{"formula": "AlFeMnMoV", "sg": "R3m, #160", "case": "In substitutional on Al (In(Al)), 1 in 7", "xc": "DFT-PBEsol", "substitution energy [eV]": 1.85}
{"formula": "GaS", "sg": "R-3m", "case": "Co substituting for S, 1 in 14", "xc": "rVV10", "substitution energy [eV]": 4.00}
{"formula": "HfNb2Ti3C6", "sg": "C2/m", "case": "B substituting for C (site 2 of 2), 1 in 18", "xc": "DFT (r2SCAN)", "substitution energy [eV]": 0.74}
{"formula": "InPd2Sb", "sg": "P-6m2, #187", "case": "Sn substitutional on In (Sn(In)), 1 in 8", "xc": "DFT (LDA)", "remark": "doubtful: it includes the strain energy of another functional's geometry", "substitution energy [eV]": -0.26}
{"formula": "post-perovskite magnesium metagermanate", "sg": "Cmcm, #63", "case": "Au substitutional on Ge (Au(Ge)), 1 in 6", "xc": "DFT-PBEsol", "substitution energy [eV]": 6.15}
{"formula": "CaO4Ti2", "sg": "Cmcm, #63", "case": "Zr substitutional on Ti (Zr(Ti)), 1 in 12", "xc": "r2SCAN+rVV10", "substitution energy [eV]": 0.02}
{"formula": "beta-B3Si", "case": "Rh substitutional on Si (Rh(Si)) (site 1 of 2), 1 in 8", "xc": "DFT (r2SCAN)", "substitution energy [eV]": 1.22}
{"formula": "Au3CsS2", "sg": "P-3m1, #164", "case": "Cl substitutional on S (Cl(S)), 1 in 12", "xc": "DFT (r2SCAN)", "substitution energy [eV]": 0.67}
{"formula": "Ta2CS2", "case": "Nb substituting for Ta in a sheet, 1 in 14", "xc": "DFT-PBEsol", "substitution energy [eV]": 0.05}
{"formula": "HfZr4TiN6", "sg": "P4mm", "case": "Se substituting for N (site 6 of 6), 1 in 24", "xc": "N12", "remark": "doubtful: it includes the strain energy of another functional's geometry", "substitution energy [eV]": 4.49}
{"formula": "CrZn6", "sg": "I4/mmm, #139", "case": "Al substitutional on Zn (Al(Zn)) (site 1 of 2), 1 in 24", "xc": "DFT (r2SCAN)", "substitution energy [eV]": -0.19}
{"formula": "Mg2CdHgSe4", "sg": "P3m1", "case": "Li substituting for Cd, 1 in 4", "xc": "DFT-PBEsol", "substitution energy [eV]": -0.04}
{"formula": "Al5In", "sg": "P4/mmm, #123", "case": "Zn substitutional on Al (Zn(Al)) (site 1 of 3), 1 in 20", "xc": "SevenNet-0 (machine-learned potential)", "substitution energy [eV]": 0.09}
{"formula": "Ba3F3N", "sg": "P21/m, #11", "case": "P substitutional on N (P(N)), 1 in 4", "xc": "hybrid DFT (HSE06)", "substitution energy [eV]": -0.93}
{"formula": "Cu2Al3", "sg": "P-3m1", "case": "Mg substituting for Al (11-fold site), 1 in 18", "xc": "hybrid DFT (HSE06)", "substitution energy [eV]": -0.07}
{"formula": "O7RuY3", "sg": "C2221, #20", "case": "Rh substitutional on Ru (Rh(Ru)), 1 in 4", "xc": "DFT-PBEsol", "remark": "not the ground state; doubtful: the cells may be in different spin or electronic states, so their differences needn't come from the stated change", "substitution energy [eV]": 1.13}
{"formula": "chalcopyrite ZnSnP2", "sg": "I-42d", "case": "Se substituting for Sn, 1 in 10", "xc": "r2SCAN+D3(BJ)", "substitution energy [eV]": 2.60}
{"formula": "MgNOSc", "sg": "P4/mmm, #123", "case": "Cd substitutional on Sc (Cd(Sc)), 1 in 8", "xc": "DFT (LDA)", "remark": "doubtful: it includes the strain energy of another functional's geometry", "substitution energy [eV]": 6.61}
{"formula": "TiAu4Zn3", "sg": "P4/mmm", "case": "Cu substituting for Au, 1 in 16", "xc": "PET-OMat-S (machine-learned potential)", "substitution energy [eV]": 0.39}
{"formula": "Al5Mo", "sg": "P6322, #182", "case": "Be substitutional on Al (Be(Al)) (site 1 of 3), 1 in 40", "xc": "vdW-DF3-opt2", "remark": "doubtful: it includes the strain energy of another functional's geometry", "substitution energy [eV]": 0.89}
{"formula": "Li2NbO3", "sg": "C2/m, #12", "case": "vanadium substitutional on Nb, 1 in 6", "xc": "r2SCAN+D3(BJ)", "substitution energy [eV]": -0.18}
{"formula": "Ga3Mo", "sg": "P42/mnm, #136", "case": "Li substitutional on Ga (Li(Ga)) (3-fold site), 1 in 24", "xc": "DFT (LDA)", "remark": "doubtful: it includes the strain energy of another functional's geometry", "substitution energy [eV]": 1.06}
{"formula": "Sr2Ir3CuGe4", "sg": "C222", "case": "Al substituting for Ge (site 1 of 3), 1 in 12", "xc": "vdW-DF-cx", "remark": "doubtful: it includes the strain energy of another functional's geometry", "substitution energy [eV]": -0.47}
{"formula": "Ag2Au3Sr", "sg": "P6/mmm, #191", "case": "Cu substitutional on Au (Cu(Au)), 1 in 18", "xc": "hybrid DFT (HSE06)", "substitution energy [eV]": 0.38}
{"formula": "Mo2TaW2", "sg": "R-3m, #166", "case": "vanadium substitutional on W, 1 in 14", "xc": "r2SCAN+D3(BJ)-ATM", "substitution energy [eV]": -0.18}
{"formula": "germanium(IV) sulfide", "sg": "P42/nmc, #137", "case": "vanadium substitutional on Ge, 1 in 8", "xc": "DFT (LDA)", "remark": "doubtful: it includes the strain energy of another functional's geometry", "substitution energy [eV]": -0.81}
{"formula": "PtSrZn", "sg": "P63/mmc, #194", "case": "In substitutional on Zn (In(Zn)), 1 in 8", "xc": "PET-MAD-S 1.6 (machine-learned potential)", "substitution energy [eV]": 0.15}
{"formula": "As5Ga7P2", "sg": "I-4m2, #119", "case": "Bi substitutional on As (Bi(As)) (site 3 of 3), 1 in 10", "xc": "DFT-PBEsol", "substitution energy [eV]": 1.24}
{"formula": "S4SiTl4", "sg": "Cc, #9", "case": "Hg substitutional on Tl (Hg(Tl)) (site 1 of 4), 1 in 16", "xc": "hybrid DFT (HSE06)", "substitution energy [eV]": 1.34}
{"formula": "hexagonal gallium(II) telluride", "sg": "P63/mmc, #194", "case": "Pd substitutional on Ga (Pd(Ga)), 1 in 16", "xc": "rev-vdW-DF2", "remark": "doubtful: it includes the strain energy of another functional's geometry", "substitution energy [eV]": 1.15}
{"formula": "Ga2Te5", "sg": "I4/m", "case": "Mn substituting for Te (4-fold site), 1 in 20", "xc": "r2SCAN+rVV10", "substitution energy [eV]": -0.34}
{"formula": "Al3IrPt2", "sg": "Fmmm, #69", "case": "Ge substitutional on Al (Ge(Al)) (next to 4 Al, 2 Ir and 6 Pt), 1 in 12", "xc": "DFT (r2SCAN)", "substitution energy [eV]": 2.22}